DFT results

| Formula | Space group | Theory | Bulk modulus B_0 [GPa] |
|---|---|---|---|
| CoAu2Cu | No. 12 | PET-OMat-S (machine-learned potential) | 138 |